1. rutile germanium oxide in #136, point defect N_O, spin magnetic moments of 1 and 0 μB in charge states +2 and +1, respectively, metastable in charge state +2: HSE06 hybrid DFT (remark: one charge is never the lowest (negative U); from an extrapolated curve; such barriers missed their lab check, and real ones can be far lower) Marcus capture barrier (electron capture at charge +2) 0.23 eV, Marcus capture barrier (hole capture at charge +1) 0.23 eV
2. reaction RhO(EtCp)* → Rh(EtCp)* + O* on Rh(100): r2SCAN+rVV10//rev-vdW-DF2 (remark: the same calculation in rev-vdW-DF2 missed its lab check; a bond is so stretched that an adsorbate may be little more than its pieces) activation barrier from the adsorbed reactant 0.34 eV
3. wurtzite GaN in P63mc, W on Ga's site, charge +2, spin 1/2, about Cs symmetry, nucleus: Ga with 4 N at 1.92 to 2.01 Å, 3.23 Å from the atom with the most spin: PBEsol on HSE06 geometries (remark: the isotropic part lacks core polarization) isotropic ⁶⁹Ga hyperfine coupling a 169 MHz, axial ⁶⁹Ga hyperfine coupling b (A∥ = a + 2b) 7.23 MHz
4. monoclinic ZrO2 in P21/c, Mn on Zr's site, charge +1, spin 2, about C1 symmetry, nucleus: Mn with 6 O at 1.83 to 2.05 Å, part of the defect and with the most spin: PBEsol on HSE06 geometries (remark: transition-metal guests' couplings missed their lab check; the orbital term is left out, and may be large) isotropic ⁵⁵Mn hyperfine coupling a -90.7 MHz, axial ⁵⁵Mn hyperfine coupling b (A∥ = a + 2b) 5.82 MHz
5. amorphous SiO₂ surface with 1.4 free OH/nm², etch step (*O)3Si(OH) + HF(g) → (*O)2SiF(OH) + *OH (HF breaking the Si-O back bond, with a neighbouring group of the surface as the proton's relay), initial d(Si-O) = 1.62, 1.63, 1.65, 1.66 Å at the reacting Si, 1.63 Å bond broken, cell area 1.45 nm²: RPBE//r2SCAN+rVV10 (remark: not checked against measurements; one patch of a glass that a learned potential made; one site of one small amorphous model; the surface is metastable, as it has a lower form) reaction energy (from the separated reactants to the product, at the best site found) -1.40 eV
6. 2H-aluminium nitride, C_N–Ga_Al center, defect charge 0, electron spin 1/2, point symmetry ~C1: r2SCAN on HSE06 geometries net spin on all the Al atoms 0.13 electrons, net spin on all the C atoms 0.60 electrons, net spin on all the Ga atoms 0.00 electrons, net spin on all the N atoms 0.28 electrons
7. 2H-MoSe₂:I (P63/mmc, 6.25% Se-site substitution, [I] = 2.0×10²¹ cm⁻³), bulk layered compound, periodic impurities in the neutral charge state, lattice vectors from r2SCAN+rVV10 before doping, SOC off: LAK on r2SCAN+rVV10 geometries (remark: not checked against measurements; its carriers are neither clearly free nor bound) shift of the valence band edge on doping (aligned at the host's cores) -0.033 eV, spectral weight kept by the valence band edge 95 %, share of the valence band edge on I 0.4 %, spin splitting of the valence band edge (minority minus majority) 0.091 eV
8. single water molecule incorporated molecularly or as two hydroxyl groups in amorphous indium gallium zinc oxide (In:Ga:Zn = 1:1:4): r2SCAN meta-GGA (remark: a learned potential made the glass; not checked against measurements, and a related check on crystals missed) standard deviation over sites beside voids of the energy as two hydroxyls less that as the whole molecule 0.36 eV
9. gaseous SnF4(SMe2), name: (dimethyl sulfide)tetrafluorotin: binary-encounter-Bethe (BEB) theory on G0W0 levels//ωB97X-D3(BJ) (remark: not checked against measurements) electron-impact ionization rate coefficient (Maxwellian electrons, kT = 2 eV) 1.1e-16 m³/s, electron-impact ionization rate coefficient (Maxwellian electrons, kT = 3 eV) 1.4e-15 m³/s, electron-impact ionization rate coefficient (Maxwellian electrons, kT = 5 eV) 1.3e-14 m³/s, electron-impact ionization rate coefficient (Maxwellian electrons, kT = 10 eV) 8.8e-14 m³/s
10. amorphous InGaZnO_x (In/Ga/Zn molar ratio 3/1/2), O vacancy with one H 3.6 Å away (charge 0; as H on metal; the missing O was bonded to 3 In and 1 Ga; the metals nearest to the vacant site are Zn at 1.7 Å, Ga at 1.8 Å, In at 2.5 Å, Zn at 2.9 Å and Zn at 3.5 Å): HSE06 on r2SCAN geometries (remark: not checked against measurements; a learned potential made the glass; this form is never the stable one in HSE06) standard deviation of the whole ESR pattern from In, Ga and H hyperfine splittings 66.9 mT, standard deviation of the whole ESR pattern from In, Ga and H hyperfine splittings (without the nucleus that adds most) 17.8 mT, participation ratio of the spin (as a share of a cell of about 170 atoms) 0.041
11. diamond cubic Si in Fd-3m, Zn on Si's site next to interstitial Ni, charge 0, spin 1, about C3v symmetry: HSE06 hybrid DFT (remark: the ground state is unsure) net spin on all the Ni atoms 0.87 electrons, net spin on all the Si atoms 0.97 electrons, net spin on all the Zn atoms 0.16 electrons
12. clean monoclinic HfO₂(001) surface, C atom (bonded to 3 H and Ga; one of 2 alike) of intact adsorbed GaMe3, areal coverage of 0.95 per square nanometer: PBEsol ΔSCF on r2SCAN+rVV10 geometries (remark: not checked against measurements; the surface is metastable, as it has a lower form) core-level C 1s binding-energy shift (relative to C bonded to 3 H and Ga in gaseous GaMe3) -0.54 eV
13. Dy2O3 in Ia-3, Pt on Dy's site, on the 24d site with 6 O neighbours at a mean 2.28 Å: r2SCAN with HSE06 band edges (remark: spin-orbit coupling matters here, and is left out; less sure for a partly filled d or f shell; a charge may not be stable; the host's gap may be too narrow) transition level above valence band (+1/0) 2.59 eV, transition level below conduction band (+1/0) 2.86 eV, transition level above valence band (0/-1) 2.61 eV, transition level below conduction band (0/-1) 2.84 eV
14. antiferrodistortive strontium titanium oxide, point defect Mo_Ti, charge +1, spin 1/2, about C1 symmetry, nucleus: O with 1 Mo at 1.89 Å, 1 Ti at 2.10 Å and 2 Sr at 2.72 to 2.73 Å, 1.89 Å from the atom with the most spin: PBEsol on HSE06 geometries (remark: some of the distortion may be the host's own) isotropic ¹⁷O hyperfine coupling a 1.17 MHz, axial ¹⁷O hyperfine coupling b (A∥ = a + 2b) -0.93 MHz, quadrupole coupling eQVzz/h of ¹⁷O -0.36 MHz, net spin on the atom (in its Voronoi cell) -0.008 electrons
15. bare Ru(0001), O atom (bonded to C and Si, and to Ru of the surface; one of 2 alike) of intact adsorbed Si(nPr)(OMe)3, coverage 0.63 per nm²: r2SCAN ΔSCF on r2SCAN+rVV10 geometries (remark: its lab check passed, but had no case like this) core-level O 1s binding energy (from the Fermi level, calibrated to one measured line) 532.95 eV
16. β-Si3N4(0001) with 6.0 NH2 and 6.0 NH per nm², reaction N-SiHCl2* + NH2 → N-SiCl2* + NH3 (hydrogen abstraction by a radical; following N-H* + SiHCl3 → N-SiHCl2* + HCl; the grafted Si is bonded to one NH of the surface), 1.50 nm² cell: RPBE//r2SCAN+rVV10 (remark: not checked against measurements) reaction energy (from the separated reactants to the separated products) -1.00 eV, reaction energy (from the separated reactants to the adsorbed products, before desorption) -1.01 eV, desorption energy of the gaseous product 0.01 eV